Computed values

Formula	System	Functional	Remark	Result
surface reaction H<sub>2</sub>(ad) → 2 H(ad) on Ru(0001) with coadsorbed cyclopentadienyl at 2.5 nm⁻²	in-plane cell area 1.59 nm²	harmonic transition-state theory on RPBE//rev-vdW-DF2	-	log10 of the site-normalized backward rate constant in s⁻¹ at unit coverages, 300 °C 5.8; log10 of the reactive sticking probability at 300 °C, assuming no blocking by the layer -0.3
reaction Mo(C6H6)(CO)3* → Mo(cyclo[CCHCHCHCHCH])(CO)3* + H* on Mo(110) precovered with 11.4 O per nm²	in-plane cell area 1.75 nm²	harmonic transition-state theory on r2SCAN+rVV10//rev-vdW-DF2	the same calculation in rev-vdW-DF2 missed its lab check on clean surfaces' barriers; the layer has a lower arrangement that the search missed; the layer rearranges into a higher form than its reference, and a lower one may exist	log10 of the site-normalized backward rate constant in s⁻¹ at unit coverages, 300 °C 0.7; log10 of the reactive sticking probability at 300 °C, assuming no blocking by the layer -2.5
the reaction SiBr3I* → SiBr2I* + Br* on Si-terminated tetragonal MoSi2(112)	-	harmonic transition-state theory on optB88-vdW//rev-vdW-DF2	the same calculation in rev-vdW-DF2 missed its lab check on barriers	log10 of the site-normalized backward rate constant in s⁻¹ at unit coverages, 300 °C 1.5; log10 of the reaction probability per gas-surface collision at 300 °C 0.0